Simulation summary

LDA gives orthorhombic La₂SeSF₂ (Imm2, orthorhombic) (remark: doubtful: it includes the strain energy of another functional's geometry) a mixing enthalpy with respect to P6̄m2 LaSF and P6̄m2 LaSeF of 6.787 meV/atom.